With HISS, we obtain for O vacancy decorated with 2 F atoms near the amorphous La$_2$O$_3$/amorphous HfO$_2$ interface (0.5 Å from interface 1 on the amorphous HfO$_2$ side) (remark: one site in one model; shallow levels aren't counted; includes a wider rearrangement of the stack; its depth differs with its charge) an energetically favored charge state with the Fermi level at the top of the valence band of amorphous La$_2$O$_3$ of 4 e and an equilibrium defect charge in the n-type limit, E$_F$ = E$_C$ of amorphous La$_2$O$_3$ of 0.00 e.
Calculations on an extra Be atom in porous OSG (SiCOH) with CH3:Si = 2:3 (charge q = 0, average of all cells) with HSE06 on r²SCAN geometries (remark: not checked against measurements; the glass is a bond-switching model; a saddle is unconfirmed; a lower path may be missing) yield a barrier for 10 Å migration out of its deepest site of 2.91 eV.
Calculations on atomic H on Mo$_3$Si(110), Si termination, precovered by 17.7 H per nm² (supercell area of 1.35 nm²) with rev-vdW-DF2 (remark: this method missed its lab check on clean surfaces; the layer rearranges into a higher form than its reference, and a lower one may exist; an adsorbed state may be short-lived; the search may have missed a lower arrangement of the layer) yield a formation energy relative to H$_2$(g) of -0.01 eV and an adsorption energy penalty vs. the clean surface (positive = weaker binding) of 0.08 eV.
Calculations on a Mn substitutional on La (MnLa) in hexagonal La$_2$O$_3$ (space group P-3m1, No. 164) (charge +1, spin 3/2, about Cs symmetry, nucleus: La with 7 O at 2.37 to 2.70 Å, 3.91 Å from the atom with the most spin, mean of 2 alike) with DD-PBE0 on HSE06 geometries (remark: this charge is never the stable one) yield a net unpaired spin inside the atomic Voronoi polyhedron of 0.003 electrons.